ωB97X-D3(BJ) run on ScCl3 + CH3CH(CH3)OH → Sc(CH3CH(CH3)O)Cl2 + HCl (protonolysis, gas phase) finished: entropy of reaction at 298 K and 1 bar = -15.6 J/(mol K), vibrational zero-point term in Δ_rH = -11.3 kJ/mol
ωB97X-D3(BJ) run on gas-phase reaction in which CH4 adds oxidatively to the acetylacetonato complex Rh(acac)(CO) to produce RhH(acac)(CH3)(CO), acac: acetylacetonate (remark: a species has a lower, rearranged form) finished: entropy of reaction at 298 K and 1 bar = -134.3 J/(mol K), vibrational zero-point term in Δ_rH = 0.9 kJ/mol
ωB97X-D3(BJ) run on gas-phase oxidative-addition pathway from W(CO)5 + CH3CH2I to W(C2H5)I(CO)5 finished: entropy of reaction at 298 K and 1 bar = -168.0 J/(mol K), vibrational zero-point term in Δ_rH = 2.6 kJ/mol
ωB97X-D3(BJ) run on gas-phase reaction MoO2Br2 + cyclo[OSiH2OSiH2OSiH2] → MoO2(OSiH2OSiH2OSiH2Br)Br, second reactant: a molecular model of a siloxane ring of three Si; surface modeled: silica finished: entropy of reaction at 298 K and 1 bar = -157.9 J/(mol K), vibrational zero-point term in Δ_rH = 1.9 kJ/mol